Computed values

When Rb$_{2}$Y$_{2}$FeO$_{5}$ (rubidium yttrium iron oxide) (space group P1) is calculated with r2SCAN+U, the ΔE$_{f}$ is -2.69 eV/atom.

We ran GGA-PBE on TaNb4OsSi2 (space group I4/mcm) and found that its cell volume per atom is 16.6 Å³/atom.

We ran r²SCAN on CaCr2Se4 (space group Fd-3m) and found that its ΔE$_{f}$ is -1.14 eV/atom.

When Sr$_{5}$La$_{2}$Mn$_{2}$O$_{10}$ (strontium lanthanum manganese oxide) (space group I4/mmm) is calculated with r2SCAN+U (remark: the magnetic order is undecided), the magnetization M is 0.42 μ_B/atom.